First-principles data

- amorphous 68.2ZrO<sub>2</sub>·17.6Ta<sub>2</sub>O<sub>5</sub>·14.1SiO<sub>2</sub>: r²SCAN+rVV10 (remark: a learned potential made the glass) ρ 6.07 g cm⁻³
- amorphous Fe<sub>68</sub>Zr<sub>14</sub>B<sub>18</sub> alloy: DFT (r2SCAN) (remark: a learned potential made the glass) ρ 7.21 g cm⁻³
- a-Ge<sub>10</sub>Si<sub>37</sub>Te<sub>53</sub>: r²SCAN+rVV10 (remark: a learned potential made the glass) ρ 4.36 g cm⁻³
- amorphous 50Ta<sub>2</sub>O<sub>5</sub>·26Bi<sub>2</sub>O<sub>3</sub>·24Nb<sub>2</sub>O<sub>5</sub>: r²SCAN+rVV10 (remark: a learned potential made the glass) ρ 7.00 g cm⁻³
- amorphous 43.9Al<sub>2</sub>O<sub>3</sub>·28.8HfO<sub>2</sub>·14.4ZrO<sub>2</sub>·12.9SrO: r²SCAN+rVV10 (remark: a learned potential made the glass) ρ 5.166 g cm⁻³, Young's modulus 142.890 GPa, mean number of nearest neighbours around a cation 5.453, avg. bond length 2.022 Å, per-atom formation energy -3.412 eV atom⁻¹
- amorphous 31.2Al<sub>2</sub>O<sub>3</sub>·34.7SiO<sub>2</sub>·26.4GeO<sub>2</sub>·7.6La<sub>2</sub>O<sub>3</sub>: r²SCAN+rVV10 (remark: a learned potential made the glass) ρ 3.61 g cm⁻³
- a-Ga<sub>12</sub>Ge<sub>11</sub>Se<sub>77</sub>: a learned potential ρ 4.204 g cm⁻³, number density of atoms 32.810 atoms/nm³, mean coordination number ⟨r⟩ 2.522
- amorphous Fe<sub>57</sub>W<sub>13</sub>Co<sub>10</sub>P<sub>20</sub> alloy: DFT (r2SCAN) (remark: a learned potential made the glass) ρ 9.24 g cm⁻³
- amorphous 76ZnO·24HfO<sub>2</sub>: r²SCAN+rVV10 (remark: a learned potential made the glass) ρ 6.67 g cm⁻³
- amorphous 71.6In<sub>2</sub>O<sub>3</sub>·11.9Al<sub>2</sub>O<sub>3</sub>·16.5SiO<sub>2</sub>: r²SCAN+rVV10 (remark: a learned potential made the glass) ρ 6.06 g cm⁻³
- amorphous 40.8In<sub>2</sub>O<sub>3</sub>·32.4GeO<sub>2</sub>·26.8MgO: r²SCAN+rVV10 (remark: a learned potential made the glass) ρ 5.76 g cm⁻³
- amorphous 62.6Al<sub>2</sub>O<sub>3</sub>·37.4HfO<sub>2</sub>: r²SCAN+rVV10 (remark: a learned potential made the glass) ρ 5.025 g cm⁻³, Young's modulus 153.275 GPa, mean number of nearest neighbours around a cation 5.004, avg. bond length 1.899 Å, per-atom formation energy -3.347 eV atom⁻¹
- amorphous 50Nb<sub>2</sub>O<sub>5</sub>·43.8GeO<sub>2</sub>·6.2Ta<sub>2</sub>O<sub>5</sub>: r²SCAN+rVV10 (remark: a learned potential made the glass) ρ 4.055 g cm⁻³, Young's modulus 53.916 GPa, mean number of nearest neighbours around a cation 5.082, avg. bond length 1.900 Å, per-atom formation energy -2.557 eV atom⁻¹
- a-Si<sub>0.63</sub>Ca<sub>0.37</sub>O<sub>0.815</sub>N<sub>0.543</sub>: r²SCAN+rVV10 (remark: a learned potential made the glass) ρ 2.841 g cm⁻³, Young's modulus 102.487 GPa, mean number of nearest neighbours around a cation 4.721, avg. bond length 2.034 Å, per-atom formation energy -2.368 eV atom⁻¹
- amorphous 29.6Al<sub>2</sub>O<sub>3</sub>·24Y<sub>2</sub>O<sub>3</sub>·40SiO<sub>2</sub>·6.4La<sub>2</sub>O<sub>3</sub>: r²SCAN+rVV10 (remark: a learned potential made the glass) ρ 3.968 g cm⁻³, Young's modulus 101.926 GPa, mean number of nearest neighbours around a cation 5.179, avg. bond length 2.048 Å, per-atom formation energy -3.405 eV atom⁻¹
- amorphous As38Te62: r²SCAN+rVV10 (remark: a learned potential made the glass) ρ 5.45 g cm⁻³
- amorphous As39Ge6Te55: r²SCAN+rVV10 (remark: a learned potential made the glass) ρ 5.34 g cm⁻³
- amorphous 29.9Al<sub>2</sub>O<sub>3</sub>·29.9PbO·20.8GeO<sub>2</sub>·19.5ZrO<sub>2</sub>: r²SCAN+rVV10 (remark: a learned potential made the glass) ρ 5.09 g cm⁻³
- amorphous Co<sub>75</sub>Hf<sub>19</sub>Ga<sub>6</sub> alloy: DFT (r2SCAN) (remark: a learned potential made the glass) ρ 10.562 g cm⁻³, mean coordination 12.445, avg. bond length 2.637 Å, per-atom formation energy -0.082 eV atom⁻¹
- amorphous 59.2ZrO<sub>2</sub>·23.9Ta<sub>2</sub>O<sub>5</sub>·16.9La<sub>2</sub>O<sub>3</sub>: r²SCAN+rVV10 (remark: a learned potential made the glass) ρ 6.672 g cm⁻³, Young's modulus 108.512 GPa, mean number of nearest neighbours around a cation 6.530, avg. bond length 2.198 Å, per-atom formation energy -3.493 eV atom⁻¹
- amorphous Nb61Si26Zr13 oxide: r²SCAN+rVV10 (remark: a learned potential made the glass) ρ 3.849 g cm⁻³, Young's modulus 69.736 GPa, mean number of nearest neighbours around a cation 5.128, avg. bond length 1.898 Å, per-atom formation energy -2.949 eV atom⁻¹
- a-Si<sub>0.82</sub>Al<sub>0.1</sub>Ba<sub>0.08</sub>O<sub>0.431</sub>N<sub>0.959</sub>: r²SCAN+rVV10 (remark: a learned potential made the glass) ρ 3.240 g cm⁻³, Young's modulus 173.562 GPa, mean number of nearest neighbours around a cation 4.339, avg. bond length 1.909 Å, per-atom formation energy -1.674 eV atom⁻¹
- amorphous 52.6HfO<sub>2</sub>·14.3Al<sub>2</sub>O<sub>3</sub>·19.4ZrO<sub>2</sub>·13.7SiO<sub>2</sub>: r²SCAN+rVV10 (remark: a learned potential made the glass) ρ 6.714 g cm⁻³, Young's modulus 141.261 GPa, mean number of nearest neighbours around a cation 5.684, avg. bond length 2.010 Å, per-atom formation energy -3.493 eV atom⁻¹
- amorphous 33.3Ga<sub>2</sub>O<sub>3</sub>·40GeO<sub>2</sub>·26.7WO<sub>3</sub>: r²SCAN+rVV10 (remark: a learned potential made the glass) ρ 4.86 g cm⁻³